Simulation summary

We ran PBEsol on HSE06 geometries on a C interstitial defect adjacent to substitutional As in elemental silicon (Si) (charge 0, spin 1/2, about Cs symmetry, nucleus: Si with 3 Si at 2.31 to 2.37 Å and 1 As at 2.34 Å, 3.36 Å from the atom with the most spin, mean of 2 alike) (remark: sensitive to the k-mesh; the isotropic part lacks core polarization) and found that its A_iso(²⁹Si) is -34.0 MHz and its ²⁹Si anisotropic HFCC A_aniso (A∥ = A_iso + 2A_aniso) is -3.54 MHz.
When Fe substituting for Si in 4H-carborundum (P6₃mc) (4H polytype, charge -1, spin 5/2, on the hexagonal site of Si, about C3v symmetry, nucleus: Si with 4 C at 1.85 to 1.90 Å, 3.08 Å from the atom with the most spin, mean of 3 alike) is calculated with PBEsol on HSE06 geometries (remark: the isotropic part lacks core polarization), the A_iso(²⁹Si) is -3.87 MHz and the ²⁹Si anisotropic HFCC A_aniso (A∥ = A_iso + 2A_aniso) is -0.71 MHz.
We ran r2SCAN on HSE06 geometries on Ge on N's site in beta-Si3N4 (P63/m) (charge 0, spin 1/2, on the N site with 3 Si at a mean 1.73 Å, about C3h symmetry, nucleus: Si with 4 N at 1.74 to 1.76 Å, 3.37 Å from the atom with the most spin, mean of 6 alike) (remark: this charge is never the stable one; the isotropic part lacks core polarization) and found that its A_iso(²⁹Si) is 2.05 MHz and its ²⁹Si anisotropic HFCC A_aniso (A∥ = A_iso + 2A_aniso) is -0.30 MHz.
We ran PBEsol on HSE06 geometries on As on Si's site next to N on O's site in alpha-quartz SiO2 (P3221) (charge +1, spin 1/2, about C1 symmetry, nucleus: Si with 3 O at 1.59 to 1.60 Å and 1 N at 1.76 Å, 1.76 Å from the atom with the most spin) (remark: the isotropic part lacks core polarization) and found that its A_iso(²⁹Si) is 27.7 MHz and its ²⁹Si anisotropic HFCC A_aniso (A∥ = A_iso + 2A_aniso) is -0.36 MHz.